Computed values

crystal & symmetry & case & method & net magnetic moment [μB/atom] \\
\hline
Mg2Cr2O7 & C2/m & magnetic moments in a 120° spiral & BLYP+U & 0.00 \\
Mg2Co2CuO5 & Amm2 & - & DFT (r2SCAN) & 0.47 \\